* BCl₃ on clean α-Al₂O₃(0001), coverage 0.73 per nm², reacted: split into BCl2 (on Al and O) and Cl (on Al), 1 B-Cl bond opened: HSE06-D3//r²SCAN+rVV10 (remark: not checked against measurements; other products may be lower) reactive adsorption energy E_ads vs. gas-phase adsorbate (more negative = stronger binding) -2.97 eV
* clean p(2×2) Ge(100) with tilted (buckled) surface dimers and adsorbed RuO₄, coverage 0.78 per nm², reacted: its Ru on 1 Ge, 3 of its O on 1 Ge, 1 of its O on 2 Ge, inserted into a surface bond, and in the surface 2 Ge-Ge bonds opened: RPBE-D3//r²SCAN+rVV10 (remark: the same calculation in r2SCAN+rVV10 missed its lab check; other products may be lower) reactive adsorption energy E_ads vs. gas-phase adsorbate (more negative = stronger binding) -2.09 eV
* SiCl₄ adsorption on fluorinated monoclinic ZrO₂(001), bridging F coverage 7.5 nm⁻², coverage 0.93 per nm², reacted: split into SiCl3 (on O and Zr) and Cl (on Zr), 1 Si-Cl bond opened: HSE06-D3//r²SCAN+rVV10 (remark: not checked against measurements; other products may be lower) reactive adsorption energy E_ads vs. gas-phase adsorbate (more negative = stronger binding) -1.70 eV
* H₂O₂/β-Ga₂O₃(010) (clean surface), coverage 0.73 per nm², reacted: split into O2 (on Ga) and 2 × H (on O), 2 O-H bonds opened: rev-vdW-DF2//r²SCAN+rVV10 (remark: the surface is metastable, as it has a lower form; other products may be lower) reactive adsorption energy E_ads vs. gas-phase adsorbate (more negative = stronger binding) -3.06 eV
* Ti(OMe)4 adsorbed on Si(100)-(2×1), with one OH and one H on each dimer, and every OH on the same side of the row, coverage 0.85 per nm², reacted: TiC4H13O5 (with OH from the surface, on Si): RPBE-D3//r²SCAN+rVV10 (remark: not checked against measurements; counts from the monomer, though the vapour can be largely dimers; other products may be lower) reactive adsorption energy E_ads vs. gas-phase adsorbate (more negative = stronger binding) -0.81 eV
* MoO₂Cl₂ on clean GaN(101̄0), coverage 1.01 per nm², reacted: split into MoO2Cl (on Ga and N) and Cl (on Ga), 1 Mo-Cl bond opened: RPBE-D3//r²SCAN+rVV10 (remark: not checked against measurements; other products may be lower) reactive adsorption energy E_ads vs. gas-phase adsorbate (more negative = stronger binding) -3.24 eV
* HfF₄ on θ-TaN(0001), clean Ta-terminated slab, coverage 1.12 per nm², reacted: split into HfF3 (on Ta) and F (on Ta), 1 Hf-F bond opened: vdW-DF2 (remark: the same calculation in r2SCAN+rVV10 missed its lab check; the surface is metastable, as it has a lower form; other products may be lower) reactive adsorption energy E_ads vs. gas-phase adsorbate (more negative = stronger binding) -1.90 eV
* PH₃ on an otherwise clean Ta(110) surface, coverage 0.81 per nm², reacted: split into P (on Ta) and 3 × H (on Ta), 3 P-H bonds opened: RPBE (remark: the same calculation in r2SCAN+rVV10 missed its lab check) reactive adsorption energy E_ads vs. gas-phase adsorbate (more negative = stronger binding) -4.42 eV
* Br₂ on an otherwise clean Mo(110) surface, coverage 0.89 per nm², reacted: split into 2 × Br (on Mo), 1 Br-Br bond opened: vdW-DF2 (remark: the same calculation in r2SCAN+rVV10 missed its lab check) reactive adsorption energy E_ads vs. gas-phase adsorbate (more negative = stronger binding) -4.89 eV
* ZrCl4 adsorbed on amorphous SiO2 with 4.1 Si-CH3 per nm², coverage 0.69 per nm², reacted: split into ZrCl3 (on O) and Cl (on Si), 1 Zr-Cl bond opened: RPBE-D3//r²SCAN+rVV10 (remark: not checked against measurements; one small patch, and a learned potential made the glass; other products may be lower) reactive adsorption energy E_ads vs. gas-phase adsorbate (more negative = stronger binding) -1.47 eV
* ClF3 adsorbed on TiN(111), with a full layer of O in the places of the next N, coverage 1.08 per nm², reacted: split into FCl (unbound) and 2 × F (on Ti), 2 Cl-F bonds opened: vdW-DF2 (remark: not checked against measurements; an idealized termination; other products may be lower) reactive adsorption energy E_ads vs. gas-phase adsorbate (more negative = stronger binding) -8.27 eV
* HF on an otherwise clean W(110) surface, coverage 0.88 per nm², reacted: split into F (on W) and H (on W), 1 F-H bond opened: rev-vdW-DF2 (remark: the same calculation in r2SCAN+rVV10 missed its lab check; other products may be lower) reactive adsorption energy E_ads vs. gas-phase adsorbate (more negative = stronger binding) -1.86 eV
* XeF₂ on the bare CoSi₂(111) surface, terminated by a complete Si-Co-Si trilayer, coverage 0.91 per nm², reacted: split into Xe (unbound) and 2 × F (on Si), 2 Xe-F bonds opened: vdW-DF2 (remark: not checked against measurements) reactive adsorption energy E_ads vs. gas-phase adsorbate (more negative = stronger binding) -6.48 eV
* acetic acid adsorbed on hydroxylated monoclinic HfO2(-111), with 2.3 terminal OH and 2.3 bridging OH per nm², coverage 0.76 per nm², reacted: split into C2H3O2 (on Hf) and H (on O), 1 O-H bond opened: r²SCAN+rVV10 (remark: not checked against measurements; other products may be lower) reactive adsorption energy E_ads vs. gas-phase adsorbate (more negative = stronger binding) -2.51 eV
* NH adsorbed on β-Si3N4(0001) with 6.0 NH2 and 6.0 NH per nm², coverage 0.67 per nm², reacted: N2H3 (with NH2 from the surface, on Si): rev-vdW-DF2//r²SCAN+rVV10 (remark: not checked against measurements; other products may be lower) reactive adsorption energy E_ads vs. gas-phase adsorbate (more negative = stronger binding) -2.78 eV
* HfCp(NMe2)3 adsorbed on hydroxylated anatase TiO2(001), with 4.7 terminal OH per nm², coverage 0.78 per nm², reacted: HfC11H24N3 (with H from the surface, on O): ωB97M-V//r²SCAN+rVV10 (remark: not checked against measurements; the real surface's reconstruction is left out; other products may be lower) reactive adsorption energy E_ads vs. gas-phase adsorbate (more negative = stronger binding) -1.94 eV